First-principles data

BeCN2 (Cmc21) was studied in AFQMC on cohesion (with the RPA's size correction), where its cohesive energy by AFQMC equals 5.75 eV per atom and its share of the cohesive energy that comes from correlation equals 36 %. Within AFQMC on cohesion (with the RPA's size correction), K4OBr2 (I4/mmm, #139) is found to have a cohesive energy by AFQMC of 2.94 eV per atom and a share of the cohesive energy that comes from correlation of 36 %. LiMgN (Pnma) was studied in AFQMC on cohesion (with the RPA's size correction), where its cohesive energy by AFQMC equals 3.48 eV per atom and its share of the cohesive energy that comes from correlation equals 45 %. Within AFQMC on cohesion (with the RPA's size correction), AgCuCl2 (R3m, #160) is found to have a cohesive energy by AFQMC of 2.93 eV per atom and a share of the cohesive energy that comes from correlation of 42 %. Within AFQMC on cohesion (with the RPA's size correction), KAs2 (C2/m, #12) is found to have a cohesive energy by AFQMC of 2.71 eV per atom and a share of the cohesive energy that comes from correlation of 62 %. TeSeO6 (R-3, #148) was studied in AFQMC on cohesion (with the RPA's size correction), where its cohesive energy by AFQMC equals 3.22 eV per atom and its share of the cohesive energy that comes from correlation equals 81 %. Within AFQMC on cohesion (with the RPA's size correction), KAg2AsO4 (I-42m, #121) is found to have a cohesive energy by AFQMC of 3.78 eV per atom and a share of the cohesive energy that comes from correlation of 51 %. Within AFQMC on cohesion (with the RPA's size correction), KCuH2 (Immm, #71) is found to have a cohesive energy by AFQMC of 2.46 eV per atom and a share of the cohesive energy that comes from correlation of 43 %. BaCuSF (barium copper sulfur fluoride) (P4/nmm, #129) was studied in AFQMC on cohesion (with the RPA's size correction), where its cohesive energy by AFQMC equals 4.61 eV per atom and its share of the cohesive energy that comes from correlation equals 34 %. Within AFQMC on cohesion (with the RPA's size correction), CaB2C2 (I4/mcm, #140) is found to have a cohesive energy by AFQMC of 6.15 eV per atom and a share of the cohesive energy that comes from correlation of 27 %.